monoclinic Pt3TeSSe4 (Cm), under 3 GPa; r²SCAN+D3(BJ); DOS within ~0.2 eV of EF 0.178 states/eV per atom
NbW2S6, two-dimensional structure, both in-plane lattice constants changed by -2%; DFT-PBEsol; DOS within ~0.2 eV of EF 0.457 states/eV per atom; E_strain 13.40 meV atom⁻¹; mean in-plane stress (σxx + σyy)/2 (negative in compression) -3.441 N/m
orthorhombic Cd3PBi (Cmme), under 1 GPa; DFT-PBEsol (remark: doubtful); DOS within ~0.2 eV of EF 0.330 states/eV per atom
orthorhombic Mn3FePd3Ni (Imm2), under uniaxial strain of +3% in the [100] direction; DFT-PBE (remark: not the ground state); DOS within ~0.2 eV of EF 0.794 states/eV per atom; spin polarisation near the Fermi level -64.11 %; highest spin magnetic moment among all atomic sites 3.771 μ_B